First-principles data

1. gaseous Te(vinyl)⁺, triplet, cation of: vinyltellurium: ωB97X-D3(BJ) charge on the Te atom from Hirshfeld population analysis (HPA) 0.75 e, net charge on the vinyl ligand from Hirshfeld population analysis 0.25 e, Hirshfeld spin population ρ_spin(Te) 1.71, vinyl Hirshfeld spin population 0.29
2. gaseous Te(SiH3)⁻, singlet, anion of: (silyl)tellurium: ωB97X-D3(BJ) charge on the Te atom from Hirshfeld population analysis (HPA) -0.69 e, Hirshfeld charge of the silyl group -0.31 e
3. gaseous TeMeBr⁻, doublet, anion of: bromo(methyl)tellurium: ωB97X-D3(BJ) charge on the Te atom from Hirshfeld population analysis (HPA) -0.25 e, Hirshfeld charge on the CH₃ ligand -0.15 e, charge on the Br atom from Hirshfeld population analysis (HPA) -0.60 e, Hirshfeld spin population ρ_spin(Te) 0.71, Hirshfeld spin population of the methyl group 0.03, Hirshfeld spin population ρ_spin(Br) 0.26
4. gaseous TeOBr2⁺, doublet, cation of: dibromooxotellurium: ωB97X-D3(BJ) charge on the Te atom from Hirshfeld population analysis (HPA) 0.79 e, charge on the O atom from Hirshfeld population analysis (HPA) -0.07 e, Hirshfeld partial charge on each bromine atom 0.14 e, Hirshfeld spin population ρ_spin(Te) 0.03, Hirshfeld spin population ρ_spin(O) 0.89, Hirshfeld ρs per Br atom 0.04